Simulation summary

Calculations on a Tc atom occupying a Ti lattice site in rutile titanium dioxide (space group P4$_{2}$/mnm) (charge +2, spin 1/2, about C2 symmetry, nucleus: Ti with 6 O at 1.93 to 2.07 Å, 3.63 Å from the atom with the most spin, mean of 4 alike) with HSE (remark: hardly checked against measurements for such a metal) yield a principal ⁴⁷Ti hyperfine value (smallest in size) of -2.45 MHz, a principal ⁴⁷Ti hyperfine value (middle in size) of -2.48 MHz, a principal ⁴⁷Ti hyperfine value (largest in size) of -3.63 MHz and a core-polarization part of the isotropic ⁴⁷Ti hyperfine coupling of 0.33 MHz.
With HSE, we obtain for an Al atom occupying a Hf lattice site next to a Ti atom occupying a Hf lattice site in monoclinic hafnium oxide (charge 0, spin 1/2, about C1 symmetry, nucleus: Ti with 7 O at 1.89 to 2.31 Å, part of the defect, 2.24 Å from the atom with the most spin) (remark: transition-metal guests' couplings missed their lab check; a lower, rearranged state exists) a principal ⁴⁷Ti hyperfine value (smallest in size) of 2.08 MHz, a principal ⁴⁷Ti hyperfine value (middle in size) of 2.34 MHz, a principal ⁴⁷Ti hyperfine value (largest in size) of 2.47 MHz and a core-polarization part of the isotropic ⁴⁷Ti hyperfine coupling of -1.06 MHz.